Computed values

HSE run on BaAl4O7 in C2/c, No. 15 finished: theoretical direct band gap = 5.42 eV, theoretical energy gap including spin-orbit interaction = 5.42 eV
r2SCAN shifted to the HSE06 gap run on Ag2BiAsS4 in Imma, No. 74 finished: static index of refraction (electronic only) = 4.07, optical permittivity ε_opt = 16.6, refractive index at 589 nm = 5.11, long-wavelength Δn = 0.140, birefringence at 589 nm = 0.383, lowest photon energy with direct absorption coefficient α_dir ≥ 1 μm⁻¹ = 1.67 eV
r²SCAN run on Ag3(AsF6)Cl2 in C2/m, No. 12 finished: VB1–VB2 splitting = 0.11 eV
r²SCAN run on LaYS3 (lanthanum yttrium sulfide) in P21/m, No. 11 finished: n-type DOS effective mass = 0.50 m₀, effective conduction band density of states (300 K) = 9e+18 cm^-3, energy separation to the next conduction band = 0.15 eV, hole mass = 0.83 m₀, mdh* = 0.81 m₀, valence-band effective DOS at 300 K = 1.8e+19 cm^-3
r²SCAN run on Zr12In3Al in P4/mmm finished: plasma frequency ωp = 3.31 eV, rms electron group velocity at EF = 3.67 ×10⁵ m/s, interconnect figure of merit ρλ = 17.1 ×10⁻¹⁶ Ω m², minimum plasma frequency = 3.17 eV, highest plasma frequency ωp in any direction = 3.37 eV, ρ0λ along the best axis = 16.3 ×10⁻¹⁶ Ω m²
r2SCAN+rVV10 run on TlCdBrCl2 in Cmcm, No. 63 finished: m*h,∥c = 1.3 m₀, b-axis hole effective mass = 2.6 m₀, hole effective mass along the a axis = 3.0 m₀
r²SCAN run on Ba2Sr4Ca3 in C2/m finished: average net Bader charge per Ba atom = 0.42 e, average net Bader charge per Sr atom = 0.56 e, average net Bader charge per Ca atom = -1.02 e
r²SCAN run on Pd3Ag2Au3 in Immm, No. 71 finished: elastic stiffness C44 = 57.5 GPa, elastic stiffness C55 = 66.6 GPa, elastic stiffness C66 = 66.1 GPa
r2SCAN shifted to the HSE06 gap + SOC run on Cs2IF in P4/nmm, No. 129 finished: static index of refraction (electronic only) = 1.67, optical permittivity ε_opt = 2.78, refractive index at 589 nm = 1.70, long-wavelength Δn = 0.011, birefringence at 589 nm = 0.014, V-number = 31
r2SCAN+rVV10 run on PdAu2F8 in C2/m, No. 12 finished: mdh* = 3.7 m₀, valence-band effective DOS at 300 K = 1.8e+20 cm^-3, energy separation to the next valence band of the same spin = 0.60 eV
r²SCAN run on Li2O (dilithium oxide) in P42/mnm, No. 136 finished: closest Li–O contact distance = 1.89 Å
r2SCAN+U run on In2TiF6 in P-3m1, No. 164 (remark: elastically unstable) finished: mass density = 4.48 g/cm^3